Simulation summary

Within LDA, CaSnSe2 (R-3m) is found to have a C13 of 45.02 GPa, a C33 of 91.07 GPa, a C44 of 48.57 GPa, a Poisson's ratio ν_H in the Hill approximation of 0.266, an isotropic aggregate V_P of 4.411 km s⁻¹ and a shear sound speed (polycrystalline) of 2.492 km s⁻¹.
Within HSE06+BSE, AlB2N3 (P3m1) (at 4.5 GPa) is found to have a n at 589 nm including e–h interaction of 2.201.